Calculated properties

amorphous In-Zn mixed oxide with a molar In-to-Zn ratio of 1:5, In atom (bonded to 6 O at 2.17 to 2.29 Å), defect-free, quenched sample 4 / r²SCAN (remark: such values missed their lab check, which had only other elements; a learned potential made the glass) / ¹¹⁵In NQCC (C_Q) 118 MHz / quadrupolar asymmetry 0.52
amorphous multicomponent oxide with In, Ga and Zn cations in a mole ratio of 2:1:3, In atom (bonded to 5 O; 3.19 Å from the defect) at an O vacancy (charge +2; the missing O was bonded to 2 In and 1 Zn; nearest metals Zn at 2.3 Å, In at 2.3 Å, In at 2.8 Å, In at 3.1 Å and In at 3.2 Å) / HSE06 on r2SCAN geometries (remark: such values missed their lab check, which had only other elements; a learned potential made the glass) / ¹¹⁵In NQCC (C_Q) -266 MHz
amorphous In-Zn oxide (In:Zn = 1:2), In atom (bonded to 5 O at 2.10 to 2.33 Å), defect-free, quenched sample 5 / r²SCAN (remark: such values missed their lab check, which had only other elements; a learned potential made the glass) / ¹¹⁵In NQCC (C_Q) -131 MHz / quadrupolar asymmetry 0.73
amorphous multicomponent oxide with In, Ga and Zn cations in a mole ratio of 2:1:1, In atom (bonded to 5 O; 2.64 Å from the defect) at an O vacancy with one H 3.7 Å away (charge -1; as H on metal; the missing O was bonded to 1 In, 1 Ga and 1 Zn; the metals nearest to the vacant site are In at 2.2 Å, In at 2.6 Å, Ga at 3.3 Å, Zn at 3.6 Å and Ga at 3.8 Å) / LAK on r2SCAN geometries (remark: such values missed their lab check, which had only other elements; a learned potential made the glass; it may ionize in a larger cell; metals trap two of the electrons, and in HSE06 such forms are almost never as stable as charge +1; includes a lasting rearrangement of the glass) / ¹¹⁵In NQCC (C_Q) -243 MHz
amorphous In<sub>2</sub>O<sub>3</sub>, In atom (with a share of the trapped electrons; neighbours O at 2.06, 2.13, 2.19 and 2.29 Å; nearest metal In at 2.93 Å; 2.93 Å from the defect) at interstitial H (charge -1; as a hydroxyl; nearest metals In at 2.4 Å, In at 2.6 Å, In at 2.6 Å, In at 2.9 Å and In at 2.9 Å) / r²SCAN (remark: such values missed their lab check, which had only other elements; a learned potential made the glass; it may ionize in a larger cell; metals trap two of the electrons, and in HSE06 such forms are almost never as stable as charge +1; includes a lasting rearrangement of the glass) / ¹¹⁵In NQCC (C_Q) 359 MHz / quadrupolar asymmetry 0.65
amorphous multicomponent oxide with In, Ga and Zn cations in a mole ratio of 1:4:1, In atom (bonded to 5 O; to 6 O without the defect; 2.50 Å from the defect) at an O vacancy (charge +2; the missing O was bonded to 3 In and 1 Ga; nearest metals In at 2.4 Å, In at 2.5 Å, In at 2.5 Å, Ga at 2.5 Å and Ga at 3.2 Å) / r²SCAN (remark: such values missed their lab check, which had only other elements; a learned potential made the glass; includes a lasting rearrangement of the glass) / ¹¹⁵In NQCC (C_Q) 124 MHz / quadrupolar asymmetry 0.34
amorphous multicomponent oxide with In, Ga and Zn cations in a mole ratio of 3:1:1, In atom (with a share of the trapped electrons; neighbours O at 2.12, 2.17 and 2.33 Å; nearest metal Zn at 2.62 Å; 2.9 Å from the defect) at interstitial H (charge -1; as a hydroxyl; nearest metals Zn at 2.5 Å, Ga at 2.7 Å, In at 2.7 Å, Zn at 2.7 Å and In at 2.9 Å) / r²SCAN (remark: such values missed their lab check, which had only other elements; a learned potential made the glass; it may ionize in a larger cell; metals trap two of the electrons, and in HSE06 such forms are almost never as stable as charge +1) / ¹¹⁵In NQCC (C_Q) -323 MHz / quadrupolar asymmetry 0.59
amorphous In-Zn mixed oxide with a molar In-to-Zn ratio of 5:1, In atom (bonded to 6 O; 3.76 Å from the defect) at an O vacancy holding one H (charge -1; as H on metal; the missing O was bonded to 4 In; nearest metals In at 2.0 Å, In at 2.2 Å, In at 2.3 Å, In at 2.4 Å and Zn at 3.3 Å) / HSE06 on r2SCAN geometries (remark: such values missed their lab check, which had only other elements; a learned potential made the glass; it may ionize in a larger cell; metals trap two of the electrons, and in HSE06 such forms are almost never as stable as charge +1) / ¹¹⁵In NQCC (C_Q) 175 MHz
amorphous In-Ga-Zn oxide (In:Ga:Zn = 2:3:1), In atom (bonded to 6 O; 3.44 Å from the defect) at an O vacancy with one H 5.5 Å away (charge +1; as H on metal; the missing O was bonded to 1 In and 2 Ga; the metals nearest to the vacant site are Ga at 1.8 Å, Ga at 2.1 Å, In at 2.3 Å, Ga at 2.8 Å and Ga at 3.3 Å) / HSE06 on r2SCAN geometries (remark: such values missed their lab check, which had only other elements; a learned potential made the glass) / ¹¹⁵In NQCC (C_Q) -313 MHz
amorphous multicomponent oxide with In, Ga and Zn cations in a mole ratio of 3:2:1, In atom (bonded to 5 O at 2.08 to 2.27 Å), defect-free, quenched sample 5 / HSE06 on r2SCAN geometries (remark: such values missed their lab check, which had only other elements; a learned potential made the glass) / ¹¹⁵In NQCC (C_Q) 300 MHz
amorphous multicomponent oxide with In, Ga and Zn cations in a mole ratio of 1:2:1, In atom (bonded to 5 O; 3.93 Å from the defect) at an O vacancy with one H 2.3 Å away (charge -1; as H on metal; the missing O was bonded to 1 In, 2 Ga and 1 Zn; the metals nearest to the vacant site are Ga at 1.6 Å, In at 1.7 Å, Ga at 2.5 Å, Zn at 2.6 Å and In at 3.7 Å) / HSE06 on r2SCAN geometries (remark: such values missed their lab check, which had only other elements; a learned potential made the glass; metals trap two of the electrons, and in HSE06 such forms are almost never as stable as charge +1) / ¹¹⁵In NQCC (C_Q) -285 MHz
amorphous InGaZnO4 of low density (5.53 g/cm³), In atom (bonded to 4 O; to 5 O without the defect; 2.79 Å from the defect) at an O vacancy holding two H (charge 0; as two H on metals; the missing O was bonded to 3 In and 1 Ga; nearest metals Ga at 1.9 Å, In at 2.3 Å, In at 2.4 Å, In at 2.8 Å and Zn at 3.3 Å) / HSE06 on r2SCAN geometries (remark: such values missed their lab check, which had only other elements; a learned potential made the glass; includes a lasting rearrangement of the glass) / ¹¹⁵In NQCC (C_Q) -231 MHz
amorphous In-Ga mixed oxide with a molar In-to-Ga ratio of 3:1, In atom (bonded to 6 O at 2.09 to 2.25 Å) (the lower in coupling of 2 such), defect-free, quenched sample 6 / r²SCAN (remark: such values missed their lab check, which had only other elements; a learned potential made the glass) / ¹¹⁵In NQCC (C_Q) -109 MHz / quadrupolar asymmetry 0.50
amorphous In-Ga-Zn oxide (In:Ga:Zn = 4:1:1), In atom (neighbours O at 2.05, 2.15, 2.33, 2.40 and 2.52 Å; H at 1.77 Å; nearest metal Zn at 3.18 Å; 1.77 Å from the defect) at an O vacancy holding one H (charge -1; as H on metal; the missing O was bonded to 2 In, 1 Ga and 1 Zn; nearest metals Zn at 2.0 Å, In at 2.2 Å, In at 2.3 Å, Ga at 2.5 Å and Ga at 3.3 Å) / r²SCAN (remark: such values missed their lab check, which had only other elements; a learned potential made the glass; it may ionize in a larger cell; metals trap two of the electrons, and in HSE06 such forms are almost never as stable as charge +1) / ¹¹⁵In NQCC (C_Q) -456 MHz / quadrupolar asymmetry 0.35
amorphous multicomponent oxide with In, Ga and Zn cations in a mole ratio of 10:1:1, In atom (bonded to 6 O; 3.68 Å from the defect) at an O vacancy holding one H (charge -1; as H on metal; the missing O was bonded to 3 In; nearest metals In at 1.8 Å, In at 2.2 Å, In at 2.2 Å, In at 2.9 Å and In at 3.6 Å) / HSE06 on r2SCAN geometries (remark: such values missed their lab check, which had only other elements; a learned potential made the glass; it may ionize in a larger cell; metals trap two of the electrons, and in HSE06 such forms are almost never as stable as charge +1) / ¹¹⁵In NQCC (C_Q) -237 MHz
amorphous In-Ga mixed oxide with a molar In-to-Ga ratio of 1:2, In atom (bonded to 5 O; 3.08 Å from the defect) at an O vacancy holding one H (charge -1; as H on metal; the missing O was bonded to 3 Ga; nearest metals Ga at 1.6 Å, Ga at 2.1 Å, Ga at 2.9 Å, In at 3.1 Å and In at 3.4 Å) / LAK on r2SCAN geometries (remark: such values missed their lab check, which had only other elements; a learned potential made the glass; metals trap two of the electrons, and in HSE06 such forms are almost never as stable as charge +1; includes a lasting rearrangement of the glass) / ¹¹⁵In NQCC (C_Q) 187 MHz
amorphous multicomponent oxide with In, Ga and Zn cations in a mole ratio of 4:2:3, In atom (with a share of the trapped electrons; neighbours O at 2.10, 2.13, 2.16 and 2.24 Å; nearest metal In at 2.83 Å; 2.65 Å from the defect) at interstitial H (charge -1; as a hydroxyl; nearest metals Zn at 2.4 Å, In at 2.7 Å, In at 2.8 Å, In at 2.8 Å and Ga at 3.4 Å) / HSE06 on r2SCAN geometries (remark: such values missed their lab check, which had only other elements; a learned potential made the glass; it may ionize in a larger cell; metals trap two of the electrons, and in HSE06 such forms are almost never as stable as charge +1; includes a lasting rearrangement of the glass) / ¹¹⁵In NQCC (C_Q) 383 MHz / quadrupolar asymmetry 0.07
amorphous multicomponent oxide with In, Ga and Zn cations in a mole ratio of 5:1:6, In atom (bonded to 5 O at 2.07 to 2.21 Å), defect-free, quenched sample 5 / HSE06 on r2SCAN geometries (remark: such values missed their lab check, which had only other elements; a learned potential made the glass) / ¹¹⁵In NQCC (C_Q) -220 MHz
amorphous In-Ga mixed oxide with a molar In-to-Ga ratio of 2:1, In atom (bonded to 5 O and 1 H; to 6 O without the defect; 2.33 Å from the defect) at an O vacancy holding one H (charge +1; as H on metal; the missing O was bonded to 4 In; nearest metals In at 2.2 Å, In at 2.2 Å, In at 2.4 Å, In at 2.6 Å and In at 3.6 Å) / r²SCAN (remark: such values missed their lab check, which had only other elements; a learned potential made the glass) / ¹¹⁵In NQCC (C_Q) -414 MHz / quadrupolar asymmetry 0.76
amorphous In-Ga-Zn oxide (In:Ga:Zn = 5:1:3), In atom (bonded to 4 O at 2.00 to 2.13 Å), defect-free, quenched sample 5 / r²SCAN (remark: such values missed their lab check, which had only other elements; a learned potential made the glass) / ¹¹⁵In NQCC (C_Q) 194 MHz / quadrupolar asymmetry 0.43
amorphous In-Zn mixed oxide with a molar In-to-Zn ratio of 2:1, In atom (neighbours O at 2.03, 2.08, 2.14 and 2.51 Å; H at 1.78 Å; nearest metal Zn at 2.94 Å; 1.78 Å from the defect) at an O vacancy holding one H (charge +1; as H on metal; the missing O was bonded to 3 In; nearest metals In at 2.0 Å, In at 2.3 Å, In at 3.4 Å, In at 3.6 Å and In at 3.8 Å) / r²SCAN (remark: such values missed their lab check, which had only other elements; a learned potential made the glass) / ¹¹⁵In NQCC (C_Q) -207 MHz / quadrupolar asymmetry 0.57
amorphous In-Ga oxide (In:Ga = 1:1), In atom (bonded to 4 O and 1 H; to 5 O without the defect; 2.10 Å from the defect) at an O vacancy holding one H (charge +1; as H on metal; the missing O was bonded to 3 In and 1 Ga; nearest metals In at 2.0 Å, In at 2.1 Å, Ga at 2.4 Å, In at 2.6 Å and In at 3.8 Å) / HSE06 on r2SCAN geometries (remark: such values missed their lab check, which had only other elements; a learned potential made the glass) / ¹¹⁵In NQCC (C_Q) -239 MHz
amorphous multicomponent oxide with In, Ga and Zn cations in a mole ratio of 2:1:2, In atom (bonded to 6 O at 2.10 to 2.33 Å), defect-free, quenched sample 6 / r²SCAN (remark: such values missed their lab check, which had only other elements; a learned potential made the glass) / ¹¹⁵In NQCC (C_Q) 216 MHz / quadrupolar asymmetry 0.15
amorphous In-Ga-Zn oxide (In:Ga:Zn = 3:1:2), In atom (bonded to 5 O; 3.41 Å from the defect) at an O vacancy with one H 2.8 Å away (charge -1; as H on metal; the missing O was bonded to 1 In, 1 Ga and 2 Zn; the metals nearest to the vacant site are Ga at 1.5 Å, In at 1.8 Å, Zn at 2.7 Å, Zn at 2.9 Å and Zn at 3.0 Å) / HSE06 on r2SCAN geometries (remark: such values missed their lab check, which had only other elements; a learned potential made the glass; it may ionize in a larger cell; metals trap two of the electrons, and in HSE06 such forms are almost never as stable as charge +1; the sign means little, as η is near 1) / ¹¹⁵In NQCC (C_Q) -155 MHz
amorphous In-Zn mixed oxide with a molar In-to-Zn ratio of 1:3, In atom (bonded to 4 O at 2.04 to 2.08 Å), defect-free, quenched sample 5 / HSE06 on r2SCAN geometries (remark: such values missed their lab check, which had only other elements; a learned potential made the glass) / ¹¹⁵In NQCC (C_Q) -214 MHz
amorphous multicomponent oxide with In, Ga and Zn cations in a mole ratio of 1:1:2, In atom (bonded to 5 O at 2.08 to 2.29 Å), defect-free, quenched sample 8 / HSE06 on r2SCAN geometries (remark: such values missed their lab check, which had only other elements; a learned potential made the glass) / ¹¹⁵In NQCC (C_Q) 255 MHz